## Co1 N1 Ti1 (space group P4/nmm)
DFT (PBEsol) results
remark: the magnetic order is undecided
net magnetic moment μ: 0.52 Bohr magnetons per atom

## Ge2 Si1 (space group Imma)
r2SCAN meta-GGA results
ρ: 4.40 g cm⁻³
E_compound − E_competing phases: 8 meV per atom
atomisation energy per atom: 4.13 eV/atom

## Au1 Nb1 Sn2 (space group Pmma)
r2SCAN meta-GGA results
ρ: 9.60 g cm⁻³
E_compound − E_competing phases: 228 meV per atom
atomisation energy per atom: 4.02 eV/atom
D(EF): 0.53 per eV per atom

## Ba3 P4 Y2 (space group P21/m)
r2SCAN meta-GGA results
mean atomic volume: 30.2 Å³/atom

## F7 Mn2 Mo1 (010) (space group C2)
r2SCAN meta-GGA results
remark: may be polar
surface energy σ: 0.66 J/m^2

## Ag3 Co3 Sb4 (space group Pm)
r2SCAN+rVV10 results
ΔHf: -0.01 eV/atom

## Al11 Fe1 Mn3 (space group P1)
r2SCAN meta-GGA results
K0: 102 GPa

## As1 Sb1 Se4 (space group P1)
r2SCAN+rVV10 results
ΔHf: -0.16 eV/atom

## Al2 B4 Cr1 Mn3 (space group Pmm2), double counting: fixed, bands: pbesol, kelvin: 600
PBEsol+DMFT at 600 K with a fixed double counting, paramagnetic results
DMFT gap in the paramagnetic phase: 0.0 eV
DMFT mass enhancement 1/Z: 1.61
γ_DMFT per f.u.: 29.9 mJ/(mol K²)
largest persistent on-site moment along one axis in the paramagnetic DMFT solution: 0.54 μ_B
largest equal-time local moment along one axis in DMFT: 1.90 μ_B

## Mo1 O6 Y1 Zn2 (space group I41/acd)
r2SCAN meta-GGA results
calculated smallest direct band-gap energy Eg,dir: 0.64 eV

## Ni2 O4 Si1 (space group Pmma)
r2SCAN+U results
net magnetic moment μ: 0.00 Bohr magnetons per atom

## chalcopyrite MgSiP2 (space group I-42d)
HSE06 hybrid DFT results
calculated bandgap: 1.99 eV
expt.: band gap = 2.03 eV (chalcopyrite)

## C4 N3 Ti8 (space group C2/m)
r2SCAN meta-GGA results
ΔHf: -1.38 eV/atom

## H3 Mo2 Re2 (space group Pbam)
r2SCAN meta-GGA results
ρ: 14.32 g cm⁻³
atomisation energy per atom: 4.70 eV/atom
D(EF): 0.323 per eV per atom

## O12 Tc3 Ti1 (space group R3m), double counting: following, bands: pbesol, kelvin: 600
PBEsol+DMFT at 600 K results
percentage of magnetic-ion-derived states at the poorer edge of the DMFT gap Eg, reported as 0 if Eg is zero or set by a wide band: 0.00 %

## Ag1 Mo1 Rb1 S4 (space group I-4)
r2SCAN+rVV10 results
shear modulus: 10 GPa
modulus of elasticity: 26 GPa